Computed values

| crystal | symmetry | case | functional | remark | ideal shear strength (atoms relaxed only normal to the slip plane) [GPa] | generalised stacking fault energy at complete slip, with relaxation restricted to the normal direction [mJ/m²] |
|---|---|---|---|---|---|---|
| IrAl | Pm-3m | slip by 1/2[1-11] on (110), under 2% compressive biaxial strain in the plane | DFT (r2SCAN) | not checked against measurements | 10.21 | 1270 |